Simulation summary

SrCaSn₂TeS₃ (Pm) was studied in DFT (PBEsol), where its conduction-band effective mass equals 0.31 m_0.
Ti₅Ir (P4/mmm) was studied in HISS+SOC, where its theoretical VBM–CBM gap equals 0.00 eV.